Calculated properties

diamond cubic silicon (Fd-3m), Sn_Si-Fe_i, charge +1, spin 3/2, about C2v symmetry, nucleus: Si with 4 Si at 2.33 to 2.36 Å, 4.8 Å from the atom with the most spin, mean of 2 alike by r²SCAN on HSE06 geometries → net spin on the atom (in its Voronoi cell) 0.017 electrons
4H-silicon carbide, O_i-O_i, 4H polytype, charge +1, spin 1/2, about Cs symmetry, nucleus: Si with 2 O at 1.58 to 1.70 Å and 2 C at 1.78 Å, 2.61 Å from the atom with the most spin by r²SCAN on HSE06 geometries (remark: this charge is never the stable one) → net spin on the atom (in its Voronoi cell) 0.019 electrons
HfO2 (Pca21), Al on Hf's site, charge +1, spin 1, about C1 symmetry, nucleus: Hf with 7 O at 2.08 to 2.22 Å, 2.16 Å from the atom with the most spin by r²SCAN on HSE06 geometries (remark: a lower, rearranged state exists; the electron may be partly the host's own) → net spin on the atom (in its Voronoi cell) -0.013 electrons